LDA predicts that ordered GeSe0.75S0.25 in No. 2 has a harmonic average of the effective mass of holes over crystal directions of 0.309 mₑ and a total-energy difference E − E(ordered Pm) of -0.371 meV/atom.

WC gives β-germanium(IV) nitride in No. 176 (biaxially strained by +1.2% in the (0001) plane) (remark: doubtful) a harmonic average of the effective mass of holes over crystal directions of 3.428 mₑ.

GFN1-xTB (tight binding) gives rutile TiO2 in P42/mnm (at 12 GPa) a harmonic average of the effective mass of holes over crystal directions of 0.805 mₑ. In experiments on TiO2 (anatase, I41/amd) at ambient pressure, the hole mass is 0.8 m_e.

PBE predicts that SrPbTi2O6 in No. 121 (biaxially strained by -0.5% in the (001) plane) has a harmonic average of the effective mass of holes over crystal directions of 1.004 mₑ.

LDA predicts that In4Ga4SSe7 in P3m1 (at 8 GPa) has a harmonic average of the effective mass of holes over crystal directions of 0.278 mₑ.

PBEsol gives HfSi4C5 in No. 82 a harmonic average of the effective mass of holes over crystal directions of 1.253 mₑ, a polycrystalline shear modulus in the Voigt-Reuss-Hill approximation of 105.8 GPa, a VRH-averaged elastic modulus E of 270.4 GPa, a C11 of 319.1 GPa and a C12 of 131.6 GPa.

PBEsol gives magnesium niobate in No. 113 a harmonic average of the effective mass of holes over crystal directions of 2.197 mₑ and a total-energy difference E − E(ordered P42/mnm) of 5.377 meV/atom.

r2SCAN gives ScCu2GaO4 in No. 164 (remark: doubtful) a harmonic average of the effective mass of holes over crystal directions of 1.290 mₑ.

r2SCAN gives YLuAl2O6 in No. 164 (biaxially strained by +2% in the (10-10) plane) a harmonic average of the effective mass of holes over crystal directions of 1.296 mₑ, a strain energy Es of 8.091 meV/atom and an average in-plane stress (tensile positive) of 5.814 GPa.

PBEsol+D3 predicts that zinc metasilicate in No. 44 (biaxially strained by -1% in the (010) plane) has a harmonic average of the effective mass of holes over crystal directions of 0.984 mₑ.

LDA gives Ge2SiN4 in No. 11 (biaxially strained by +3% in the (001) plane) a harmonic average of the effective mass of holes over crystal directions of 1.208 mₑ and an average in-plane stress (tensile positive) of 11.01 GPa.

PBEsol predicts that ordered CdTe0.5Se0.5 in No. 115 (biaxially strained by -2.4% in the (110) plane) has a harmonic average of the effective mass of holes over crystal directions of 0.115 mₑ, a strain energy Es of 5.287 meV/atom and an average in-plane stress (tensile positive) of -1.069 GPa.

LDA gives InAlN2 in P-4m2 a harmonic average of the effective mass of holes over crystal directions of 0.353 mₑ.

r2SCAN predicts that In5GaP6 in No. 157 has a harmonic average of the effective mass of holes over crystal directions of 0.220 mₑ, a polycrystalline shear modulus in the Voigt-Reuss-Hill approximation of 36.75 GPa, a VRH-averaged elastic modulus E of 93.99 GPa, a C11 of 123.6 GPa and a C12 of 50.07 GPa.

PBE predicts that LuInSi2O7 in No. 5 has a harmonic average of the effective mass of holes over crystal directions of 2.926 mₑ.

PW91 predicts that magnesia (-1.5% axial strain in the [110] direction) has a harmonic average of the effective mass of holes over crystal directions of 0.858 mₑ, a strain energy Es of 2.000 meV/atom and a uniaxial stress (tension positive) of -4.473 GPa.